Calculated properties

Ni₁₈Bi₃AsS₁₆ (I4/mmm) by DFT-r2SCAN -> reflectance (450 nm) 45 %, reflectance (550 nm) 55 %, reflectance (633 nm) 57 %, reflectance (650 nm) 56 %
In₃CuSr₂ (Fmmm) by DFT-r2SCAN -> reflectance (450 nm) 44 %, reflectance (550 nm) 49 %, reflectance (633 nm) 60 %, reflectance (650 nm) 61 %
AuYLa₂ (Imm2) by DFT-r2SCAN -> reflectance (450 nm) 60 %, reflectance (550 nm) 62 %, reflectance (633 nm) 60 %, reflectance (650 nm) 60 %
BiSc₂Te (Pbcm) by r²SCAN+rVV10 -> reflectance (450 nm) 36 %, reflectance (550 nm) 39 %, reflectance (633 nm) 37 %, reflectance (650 nm) 37 %